Simulation summary

We ran transition-state theory on r2SCAN+rVV10 (no better than guessing on published processes) on the initial uptake of bis(cyclopentadienyl)ruthenium after the inhibitor aniline (100 Pa; a full layer wherever it stays) on bare TiN(100) versus amorphous SiO₂ with 4.1 OH per nm² (precursor at 10 Pa) (remark: this method missed its lab check on sticking probabilities; first steps on ideal surfaces, not a film's selectivity; one patch of a glass that a learned potential made; the slab has a lower form; this approach missed its lab check on selectivity; uptake on TiN(100) may be too low) and found that its log₁₀ of the uptake selectivity ratio, TiN(100) over SiO₂, at 150 °C is -23.9, its log₁₀ of the uptake selectivity ratio, TiN(100) over SiO₂, at 250 °C is -20.1 and its log₁₀ of the uptake selectivity ratio, TiN(100) over SiO₂, at 350 °C is -17.5.
We ran ωB97M-V//ωB97X-D3(BJ) on gaseous AuBr (name: gold monobromide) and found that its ΔE_relax (cation, neutral geometry → cation geometry) is 0.00 eV and its ΔE_relax (anion, neutral geometry → anion geometry) is -0.13 eV.
When the B interstitial in trigonal tellurium is calculated with DD-RSH-CAM (remark: an unsure finite-size correction; a lower state may be missing; a charge may not be stable; this method missed its lab check on levels), the ZPL (e⁻ capture at q = +1) is 0.25 eV, the relaxation energy E_rel (electron capture, initial charge +1) is 0.09 eV, the mean phonon energy E_ph for capture of an electron by the +1 charge state is 24 meV and the classical activation energy for non-radiative electron capture by a centre of charge +1 is 0.07 eV.
When a surface Hf atom (bonded to 6 O, and to Cl of the adsorbate; 1.8 Å below the adsorbate-free surface's top heavy atom; one of 2 alike) beside intact adsorbed SiCl4 on hydroxylated m-HfO₂(1̄11) with terminal and bridging OH coverages of 2.3 and 2.3 nm⁻² (coverage 0.76 per nm²) is calculated with HSE06 ΔSCF on r2SCAN+rVV10 geometries (remark: its lab check passed, but had no case like this; at best metastable, as a reacted form is lower; less sure for a transition metal in a compound), the Hf 4f7/2 chemical shift referenced to the substrate's own Hf 4f7/2 line is 0.07 eV.
We ran transition-state theory on HSE06-D3(BJ)//r2SCAN+rVV10 on butanethiol adsorbed on model native oxide of W: a-WO₃, 4.1 OH nm⁻² (1.46 nm² cell, gas at 10 Pa) (remark: not checked against measurements; one patch of a glass that a learned potential made) and found that its base-10 logarithm of the equilibrium fractional coverage of the intact adsorbate at 250 °C, without reactions is -4.2.
We ran harmonic transition-state theory on rev-vdW-DF2 on acetylacetonate dissociation into CH₃CCHC(CH₃)O and O on the Co/Si-terminated (100) surface of CoSi (acac: acetylacetonate) (remark: this method missed its lab check on barriers; the barrier may be too low, as DFT didn't follow the whole path) and found that its log10 of the forward rate constant in s⁻¹ at 200 °C is 3.6, its log10 of the forward rate constant in s⁻¹ at 300 °C is 5.1, its log10 of the forward rate constant in s⁻¹ at 400 °C is 6.2 and its log10 of the site-normalized backward rate constant in s⁻¹ at unit coverages, 300 °C is 5.0.
We ran LC-ωPBE-D3(BJ)/SMD//B3LYP-D4 on the aqueous oxidation of the Si-H bond of Si(SiH3)(CH3)(OH)-H (a cluster model of silicon with carbon) by HO2⁻ (3 further explicit waters, etchant at 1 mol/L, multistep oxidation) (remark: this method missed its lab check) and found that its Gibbs free energy of the reactant complex relative to the separated reactants at 25 °C is -5.1 kJ/mol, its Gibbs free energy of the intermediate (adduct) relative to the separated reactants at 25 °C is 19.1 kJ/mol, its Gibbs free energy change from the separate reactants to transition state 2 (O–H bond formation, Si–H and O–O bond rupture, H transfer) at 25 °C is 85.6 kJ/mol and its ΔG of the product complex vs. separated reactants (25 °C) is -437.2 kJ/mol.
When dissociative electron ionisation of isolated Ti(CF₃)Cl₃ (products: TiCl₃, CF₃⁺, 2 e⁻) is calculated with PBE0-D3(BJ)//ωB97X-D3(BJ) (remark: not checked against measurements), the 0 K thermochemical limit for the reaction is 10.93 eV.